Simulation summary

We ran HSE06 on r²SCAN+rVV10 geometries on rutile TiO2 with 1 Zn for Ti and 1 W for Ti in 8 formula units (lowest arrangement found, stress-free, space group Cm) (remark: not checked against measurements; functionals give different space groups) and found that its theoretical energy band gap is 3.5 eV. We ran DFT (r2SCAN) on the 12 Ga atoms in amorphous Ga-Zn-O with Ga:Zn = 1:5 (pristine, quenched model 1) (remark: such values missed their lab check; a learned potential made the glass) and found that its mean abs(C_Q) of Ga-71 over all sites is 17.0 MHz and its magnitude of the ⁷¹Ga quadrupole coupling constant C_Q averaged over the 11 atoms with 4 O nearest neighbors is 17.8 MHz. When perovskite SrTiO3 with 4 Ba for Sr in 8 formula units (one quasi-random cell, (001) film clamped to the lattice of SrMoO3, space group Cc, pseudocubic axes a ≤ b) is calculated with r²SCAN+rVV10 (remark: not checked against measurements; for one orientation of the dopants; omits the quantum motion that keeps real SrTiO3 non-polar; includes local shifts around the defects), the average a-axis polar displacement of titanium atoms is 0.088 Å, the mean Ti polar displacement ⟨u_b⟩ is 0.088 Å and the site-averaged Ti polar displacement δ_c is 0.052 Å. When the transition state for diffusion of S into the Si-terminated tetragonal MoSi2(112) surface (S areal density 1.2 nm⁻², path endpoints: lowest-energy subsurface sites ≤ 2.15 Å and 2.15–4.3 Å deep) is calculated with rev-vdW-DF2 (remark: rough, as the saddle is mainly a motion of other atoms; the saddle leads to a state with a displaced host atom), the lower of the two S vibrational frequencies perpendicular to the path (host atoms fixed) is 263 cm-1 and the frequency ν of the stiffer of the two S vibrations perpendicular to the diffusion path, host held fixed is 339 cm-1. We ran r²SCAN + Boltzmann transport with electron-phonon scattering on Heusler LiRhGa2 (remark: this method missed its lab check on Hall coefficients for a constant mean free path) and found that its 295 K ordinary Hall coeff. (low field, − for electrons, + for holes) is 0.917 ×10⁻¹⁰ m³/C and its Hall mobility limited by electron-phonon scattering at T = 295 K is 5.5 cm² V⁻¹ s⁻¹. When the transition state of the gas-phase oxidative addition Ir(MeCp) + CH3OH → IrH(CH3O)(MeCp) (singlet-state reaction) is calculated with ωB97X-D3(BJ), the r_O–H (breaking bond) is 1.19 Å, the O–H Mayer BO (bond being broken) is 0.48, the incipient Ir–O bond distance is 2.06 Å, the Mayer bond index for the forming Ir-O bond is 0.46, the incipient Ir–H bond distance is 1.74 Å and the Mayer bond index for the forming Ir-H bond is 0.53. We ran DFT (LDA) on Zn-substituted anatase TiO2 with 1 Zn on the Ti sublattice and 1 vacancy on the O sublattice per 12 f.u. (lowest in energy of the configurations sampled, Cm structure relaxed to zero stress, undistorted anatase axes a ≤ b) (remark: not checked against measurements) and found that its lattice parameter along the a axis is 3.690 Å, its b-axis length is 3.777 Å, its cell parameter along the c axis is 9.737 Å, its V per formula unit is 33.91 Å^3 and its maximum angular distortion of the unit cell from 90° is 0.9 degrees. We ran hybrid DFT (HSE06) on a complex of an O vacancy defect and interstitial H in monoclinic zirconium(IV) oxide (charge -2, spin 1/2, on the O site with 4 Zr at a mean 2.21 Å, about C1 symmetry, nucleus: O with 3 Zr at 2.05 to 2.15 Å, 5.19 Å from the atom with the most spin) and found that its site-projected net spin of p character (PAW sphere) is 0.003 electrons. We ran ωB97M-V/SMD//B3LYP-D4 with 12 explicit outer waters on the aqueous species FeF5(H2O)²⁻ (high-spin octahedral, S = 5/2) and found that its total intrinsic atomic orbital (IAO) charge on the outer waters is -0.41 e. We ran RPBE on r²SCAN+rVV10 geometries on t-KNbO3(001) (space group P4mm) between VN(001) electrodes in short circuit (17 cation planes thick, ending in NbO2, rock-salt VN strained to fit the film, abrupt single-domain model) (remark: not checked against measurements; sensitive to the k-mesh; carriers spilled into the film in r2SCAN+rVV10, so barriers and fields reflect a pinned band edge, not the interface) and found that its out-of-plane electric field E_z inside the film (negative if antiparallel to P) is -0.1 MV/cm. When a substitutional Mg dopant in diamond cubic elemental silicon (charge -1, spin 1/2, about C3v symmetry, nucleus: Si with 4 Si at 2.32 to 2.36 Å, 2.32 Å from the atom with the most spin, mean of 3 alike) is calculated with r²SCAN on HSE06 geometries (remark: rough, as it's sensitive to the k-mesh; the isotropic part lacks core polarization), the ²⁹Si isotropic hyperfine coupling constant is 2.60 MHz and the ²⁹Si anisotropic HFCC A_aniso (A∥ = A_iso + 2A_aniso) is -2.39 MHz. When the gas-phase reaction La(NH2)3 → La(NH2)2 + NH2 is calculated with a collision-limit estimate on ωB97M-V//PBE0-D3(BJ) (remark: not checked against measurements), the upper-bound log10 k(p→∞) at 200 °C, with k in s⁻¹ is -25.5, the upper-bound log10 k(p→∞) at 300 °C, with k in s⁻¹ is -17.8 and the upper-bound log10 k(p→∞) at 400 °C, with k in s⁻¹ is -12.5. When Si–N bond cleavage in SiF3-NHSiH3 (a silicon nitride cluster model) by HF2⁻ with NH4⁺ in aqueous solution (associative reaction path, 1 M etchant as a preformed complex, 3 added explicit waters) is calculated with LC-ωPBE-D3(BJ)/SMD//B3LYP-D4 (remark: this method missed its lab check), the G_rel of the product complex (25 °C, reference: infinitely separated reactants) is -71.9 kJ mol⁻¹. We ran TASK on r²SCAN+rVV10 geometries on vanadium-doped 2H-WS2 (P63/mmc) at a doping level of 3.7×10²⁰ atoms/cm³ (2% W-site substitution) (neutral dopants periodically arranged in the layered bulk, cell fixed to the undoped r2SCAN+rVV10 one, spin-orbit interaction omitted) (remark: not checked against measurements) and found that its VBM shift upon doping, with host-core alignment is 0.058 eV, its retained spectral weight at the valence band maximum (VBM) is 97 %, its fraction of the valence band edge state on vanadium is 5.0 %, its doping-induced conduction band edge shift (aligned at the host cores) is 0.019 eV, its unfolded spectral weight of the conduction band minimum is 99 % and its V character of the CBM is 2.3 %. When an O atom (neighbours Zn at 2.03 Å (which has 4 O), In at 2.15 Å (5 O), In at 2.28 Å (5 O), In at 2.32 Å (5 O); 2.6 Å from the defect) at an O vacancy (charge +2; the missing O was bonded to 4 In and 1 Zn; nearest metals Zn at 2.2 Å, In at 2.5 Å, In at 2.6 Å, In at 2.7 Å and In at 2.8 Å) in amorphous In-Zn-O with In:Zn = 5:1 is calculated with HSE06 on r²SCAN geometries (remark: such values missed their lab check; a learned potential made the glass), the ¹⁷O C_Q is 1.22 MHz and the electric field gradient asymmetry parameter is 0.64. When an N atom (in C6H20InN3; bonded to 2 C and In; accepting an H bond from O) of reacted In(NMe2)3 (turned into C6H20InN3 (with H2 from the slab, on O)) on α-cristobalite SiO2(101) with 4.9 single silanols per nm² (coverage 0.61 per nm²) is calculated with r²SCAN on r²SCAN+rVV10 geometries (remark: other products may be lower), the Bader effective charge of nitrogen in the ground state is -1.21 e, the Q_Bader of N (final state, incl. core-hole charge) is -1.16 e and the adsorbate's uptake of Bader electrons in response to core ionisation (overstates the charge transfer) is 0.20. When a Zn atom (bonded to 4 O; 2.73 Å from the defect) at interstitial H (charge +1; as a hydroxyl; nearest metals Zn at 2.5 Å, Zn at 2.7 Å, Ga at 2.8 Å, In at 2.8 Å and In at 2.9 Å) in amorphous phase of In-Ga-Zn-O with 2:2:1 cation stoichiometry is calculated with LAK on r²SCAN geometries (remark: such values missed their lab check; a learned potential made the glass), the zinc-67 quadrupolar coupling C_Q is 11.5 MHz. When gaseous SnMe2Br⁻ (singlet, anion of: bromodimethyltin) is calculated with ωB97X-D3(BJ), the distance from the tin centre to a ligand carbon atom is 2.212 Å, the Sn–Br distance is 2.671 Å, the angle between the Sn–Br and Sn–C bonds is 93 degrees and the C–Sn–C valence angle is 93 degrees. When sigma-5 (210)[001] symmetric tilt grain boundary in fcc Rh with S impurity (solute concentration at the boundary of 1 atom/0.81 nm²) is calculated with DFT (r2SCAN) (remark: not checked against measurements; the host has moments that may be an artifact), the surface binding energy of the solute relative to a substitutional site in bulk Rh, negative for binding, at the most stable site on either fracture surface is -3.79 eV. When a complex of Mg substituting for Si and O substituting for N in beta-trisilicon tetranitride (charge +1, spin 1, on the N site with 3 Si at a mean 1.74 Å, about C1 symmetry, nucleus: N with 2 Si at 1.73 to 1.74 Å and 1 Mg at 2.01 Å, 3.09 Å from the atom with the most spin) is calculated with PBEsol on HSE06 geometries, the isotropic ¹⁴N hfcc is 3.73 MHz, the nitrogen-14 anisotropic hyperfine parameter (A∥ − a)/2 is 8.33 MHz, the ¹⁴N quadrupole coupling constant e²qQ/h is 1.42 MHz and the Voronoi atomic spin population ρ is 0.360 electrons. When Si–Br bond cleavage in SiH3-Br by OH⁻ in aqueous solution (3 additional explicit water molecules, 1 M etchant, direct pathway without adduct formation) is calculated with r²SCAN-D4/SMD//B3LYP-D4 (remark: this method missed its lab check), the ΔG of the reactant complex vs. separated reactants (25 °C) is 29.1 kJ mol⁻¹ and the G_rel of the product complex (25 °C, reference: infinitely separated reactants) is -105.9 kJ mol⁻¹. When a Zn atom (neighbours O at 1.90, 1.93 and 2.11 Å; H at 1.55 Å; nearest metal Zn at 2.55 Å; 1.55 Å from the defect) at an O vacancy holding one H (charge -1; as H on metal; the missing O was bonded to 1 In and 3 Zn; nearest metals Zn at 1.5 Å, Zn at 2.0 Å, Zn at 2.1 Å, In at 2.1 Å and In at 3.5 Å) in amorphous In-Zn-O with In:Zn = 1:3 is calculated with r²SCAN ΔSCF (remark: not checked against measurements; a learned potential made the glass; it may ionize in a larger cell; metals trap two of the electrons, and in HSE06 such forms are almost never as stable as charge +1; without the cell's charged background, about 0.2 eV higher per unit of positive charge), the Zn 2p BE shift vs. mean Zn BE of the defect-free film is 0.29 eV. When an In atom (with a share of the trapped electrons; neighbours O at 2.12, 2.20, 2.30 and 2.44 Å; nearest metal Zn at 2.60 Å; 1.69 Å from the defect) at an O vacancy (charge 0; the missing O was bonded to 1 In, 1 Ga and 1 Zn; nearest metals Zn at 1.7 Å, In at 1.7 Å, Ga at 2.8 Å, In at 3.1 Å and Ga at 3.3 Å) in low-density non-crystalline InGaZnO4 (mass density 5.24 g/cm³) is calculated with HSE06 ΔSCF on r²SCAN geometries (remark: not checked against measurements; a learned potential made the glass), the In 3d BE shift vs. mean In BE of the defect-free film is -0.42 eV. When cerium-doped Pca2_1 ZrO2 (6.25% of cation sites) with the dopants filling neighbouring cation planes perpendicular to the polar c axis successively (zero stress, Zr30Ce2O64 supercell, single domain, axis 1 ∥ long axis, axis 3 ∥ P (fluorite reference)) is calculated with DFT-PBEsol (remark: not checked against measurements), the piezoelectric stress coefficient e33 is -1.72 C/m², the piezoelectric stress coefficient e31 is -1.52 C/m², the piezoelectric stress coefficient e32 is -1.88 C/m², the piezoelectric stress coefficient e15 is -0.21 C/m² and the piezoelectric stress coefficient e24 is 0.78 C/m².